[DFT (r2SCAN)] Be2Ge2AsP3 (C2) (remark: signs depend on the cell's orientation): electrons' part of the Pockels coefficient (r12) = -1.14 pm/V, electrons' part of the Pockels coefficient (r61) = -1.16 pm/V, electrons' part of the Pockels coefficient (r41) = 0.91 pm/V, electrons' part of the Pockels coefficient (r43) = 0.91 pm/V, electrons' part of the Pockels coefficient (r52) = 0.92 pm/V, electrons' part of the Pockels coefficient (r32) = 0.93 pm/V
[DFT (r2SCAN)] Li4Ga3Si3O12Br sodalite (remark: signs depend on the cell's orientation): electrons' part of the Pockels coefficient (r41) = -0.44 pm/V
[r2SCAN and r2SCAN+rVV10] Ba2ScGaS5 (#36) (remark: signs depend on the cell's orientation): electrons' part of the Pockels coefficient (r42) = -0.72 pm/V, electrons' part of the Pockels coefficient (r23) = -0.71 pm/V, electrons' part of the Pockels coefficient (r13) = 0.97 pm/V, electrons' part of the Pockels coefficient (r33) = -0.54 pm/V, electrons' part of the Pockels coefficient (r51) = 1.07 pm/V
[r2SCAN and r2SCAN+rVV10] YInSe2 (R3m) (remark: signs depend on the cell's orientation): electrons' part of the Pockels coefficient (r22) = -1.45 pm/V, electrons' part of the Pockels coefficient (r33) = 0.74 pm/V, electrons' part of the Pockels coefficient (r51) = -0.47 pm/V, electrons' part of the Pockels coefficient (r13) = -0.57 pm/V